{"formula": "amorphous indium gallium zinc oxide with an atomic ratio of In:Ga:Zn = 1:3:6", "case": "Ga atom (bonded to 4 O; to 5 O without the defect; 2.26 Å from the defect) at an O vacancy holding one H (charge +1; as H on metal; the missing O was bonded to 1 Ga and 3 Zn; nearest metals Zn at 1.6 Å, Ga at 2.3 Å, Zn at 2.5 Å, Ga at 3.0 Å and Zn at 3.2 Å)", "xc": "r2SCAN", "remark": "not checked against measurements; a learned potential made the glass; without the cell's charged background, about 0.2 eV higher per unit of positive charge; with the core hole its sign may differ", "Ga 1s BE shift (initial state only) vs. mean Ga BE of the defect-free film [eV]": 0.44, "initial-state gallium 1s core-electron binding energy minus that of the same atom without the defect [eV]": 0.29}
{"formula": "amorphous indium gallium zinc oxide with an atomic ratio of In:Ga:Zn = 1:3:2", "case": "Zn atom (bonded to 5 O; 2.17 Å from the defect) at an O vacancy (charge +2; the missing O was bonded to 2 Ga and 1 Zn; nearest metals Ga at 2.0 Å, Zn at 2.2 Å, Ga at 2.2 Å, Ga at 2.9 Å and Ga at 2.9 Å)", "xc": "r2SCAN", "remark": "such values missed their lab check; a learned potential made the glass", "⁶⁷Zn quadrupole coupling C_Q (eQV_zz/h) [MHz]": -18.7, "EFG asymmetry parameter η": 0.75}
{"formula": "hydroxylated α-Al2O3(1-102), with 4.1 terminal OH and 4.1 bridging OH per nm²", "case": "Cl atom (bonded to Hf, and to Al of the surface; accepting an H bond from O; one of 2 alike) of intact adsorbed HfCl4, coverage 0.82 per nm²", "xc": "r2SCAN ΔSCF on r2SCAN+rVV10 geometries", "remark": "not checked against measurements; a bond of the surface opens", "Cl 2p3/2 core-electron binding energy shift (ΔCEBE) relative to Cl bound to Hf in an isolated HfCl4 molecule [eV]": -2.49, "Cl 2p3/2 CLS in the initial-state approximation, relative to Cl bonded to Hf in isolated HfCl4 molecules [eV]": -1.51, "Cl 2p3/2 core-level shift minus its initial-state part, relative to Cl bonded to Hf in gas-phase HfCl4 [eV]": -0.98}
{"formula": "a layer of atomic F on the Co/Si-terminated CoSi2(110) surface", "case": "9.9 F atoms/nm²", "xc": "r2SCAN+rVV10 on rescaled rev-vdW-DF2 geometries", "remark": "the same calculation in rev-vdW-DF2 missed its lab check on pure metals; the layer reconstructs the surface, and other reconstructions may be lower; metastable, as a structure with a displaced host atom lies lower", "average adsorption energy per F atom relative to HF(g) − ½ H2(g), negative if exothermic [eV]": -1.18}
{"formula": "CdTe", "sg": "F-43m", "case": "interstitial Na at the Te core of the 30° Shockley partial, Burgers vector 1/6⟨112⟩, line along ⟨110⟩, glide plane (111), lowest core structure found, one defect per 18.5 Å of line", "xc": "HSE06 on r2SCAN geometries", "remark": "the same calculation in r2SCAN missed its lab check in Si; includes the potential of a charged line, which depends on the cell", "defect–dislocation binding energy at E_F = E_V + 0.82 eV, positive for attraction [eV]": 0.83, "defect–dislocation binding energy at E_F = E_V + 1.46 eV, positive for attraction [eV]": 0.83}
{"formula": "amorphous In-Ga-Zn oxide (In:Ga:Zn = 10:1:1)", "case": "In atom (bonded to 5 O; 3.14 Å from the defect) at interstitial H (charge +1; as a hydroxyl; nearest metals In at 2.7 Å, In at 2.7 Å, In at 2.9 Å, Zn at 3.1 Å and In at 3.1 Å)", "xc": "LAK on r2SCAN geometries", "remark": "such values missed their lab check, which had only other elements; a learned potential made the glass", "quadrupole coupling constant C_Q of ¹¹⁵In [MHz]": 151}
{"formula": "excess Mo atom in non-crystalline MoN", "case": "relaxed from the largest voids, mean over sites", "xc": "PBEsol on r2SCAN geometries", "remark": "not checked against measurements; a learned potential made the glass", "solution energy relative to bulk Mo [eV]": 0.08}
{"formula": "2H-AlN", "case": "defect pair of B on the Al site and a N-site vacancy, charge +2, spin 1/2, about Cs symmetry, nucleus: Al with 4 N at 1.88 to 1.98 Å, 3.09 Å from the atom with the most spin", "xc": "HSE06", "remark": "the isotropic part lacks core polarization", "smallest-magnitude principal component of A(²⁷Al) [MHz]": 6.44, "intermediate-magnitude principal value of the ²⁷Al hyperfine tensor [MHz]": 6.45, "principal ²⁷Al hyperfine coupling of largest magnitude [MHz]": 7.50}